(110)-oriented tetragonal Hf-Ti-Mo-Pd compound HfTiMoPd surface (#99), thickness t = 4.6 Å by HSE06 → computed bandgap energy 0.0 eV
(11-20)-oriented trigonal Mg-Pd-In compound Mg<sub>2</sub>Pd<sub>4</sub>In<sub>3</sub> surface (#164), thickness t = 9.1 Å by vdW-DF2 → computed bandgap energy 0.0 eV
(110)-oriented tetragonal Ti-Ag-Cu-Al compound TiAgCuAl surface (#99), thickness t = 6.0 Å by PBEsol → computed bandgap energy 0.0 eV
monoclinic manganese nickel sulfide MnNiS<sub>4</sub> (#12), ultrathin sheet, N = 2 layers by PBEsol+SOC → computed bandgap energy 0.0 eV
monoclinic Tl<sub>3</sub>AsSeS<sub>2</sub> (#8) by HSE06@PBE → computed bandgap energy 1.5 eV
Hf-Mn-Fe compound Hf<sub>2</sub>Mn<sub>3</sub>Fe, thin film exposing the (10-10) face, ~12 Å thick, indexed on the ordered crystal's axes, outermost Mn replaced by Co by BLYP → computed bandgap energy 0.0 eV
(100)-oriented tetragonal lanthanum cobalt phosphide LaCo<sub>2</sub>P<sub>2</sub> surface (#129), thickness t = 4.0 Å by PBEsol+DMFT → computed bandgap energy 0.0 eV; vs experiment: bulk LaCo2P2 (I4/mmm): band gap = 0 eV (a metal, no gap)
orthorhombic Rh<sub>5</sub>SiGe<sub>2</sub> (#26) by HSE06 → computed bandgap energy 0.0 eV
(001)-oriented monoclinic V-Pd compound V<sub>2</sub>Pd<sub>5</sub> surface (#15), thickness t = 7.0 Å by r2SCAN → computed bandgap energy 0.0 eV
hcp aluminum (#194) by LDA → computed bandgap energy 0.0 eV; vs experiment: Al (phase not stated): band gap = 0 eV (a metal, no gap)
(101)-oriented tetragonal copper gallium telluride CuGa<sub>2</sub>Te<sub>4</sub> surface (#121), thickness t = 10.3 Å by r2SCAN+D4+SOC → computed bandgap energy 0.0 eV
(100)-oriented monoclinic ruthenium nickel silicide Ru<sub>4</sub>NiSi<sub>5</sub> surface (#12), thickness t = 17.6 Å by TM → computed bandgap energy 0.0 eV